DFT results

Task: estimate the rev-vdW-DF2 result for the reaction CoCp(CO)2* → CoCp(CO)* + CO* on Si-terminated CoSi2(111) precovered with 5.4 CH3 per nm² (1.49 nm² cell) (remark: the surface itself rearranges).
Answer: dTS(Co-C), breaking bond 2.76 Å, magnitude of the TS imaginary frequency with the slab atoms held fixed 42 1/cm, net Bader charge of the adsorbate at the transition state -1.43 e and ZPE correction to Ea,fwd 0.00 eV

Q: What does rev-vdW-DF2 give for the reaction Co(CH2CHCH2)(CO)3* → Co(CO)3* + CH2CHCH2* on Co/Si-terminated CoSi(100) precovered with 2.6 CH2CHCH2 per nm² (slab cell with a surface area of 1.56 nm²)?
A: The dTS(Co-C), breaking bond is 2.97 Å, the magnitude of the TS imaginary frequency with the slab atoms held fixed is 238 1/cm, the net Bader charge of the adsorbate at the transition state is -1.52 e and the ZPE correction to Ea,fwd is -0.08 eV.